r²SCAN predicts that the La3 Pd2 Rh7 (0001) surface (#166) has a surface energy of 1.52 J m⁻².
Boltzmann equation in PET-MAD, on a structure that the potential relaxed and DFT didn't gives In1 La2 Te1 (#63) (temperature: 300) (remark: without scattering by electrons; metallic, and in good metals electrons carry most of the heat; the lattice part leaves out scattering by electrons, so may be too high) a phononic thermal conductivity κph parallel to the crystallographic b axis at 300 K from the BTE with a machine learning potential (MLP) of 3.07 W m-1 K-1 and a lattice thermal conductivity along [001] at 300 K obtained by solving the BTE with MLIP force constants of 8.42 W m-1 K-1.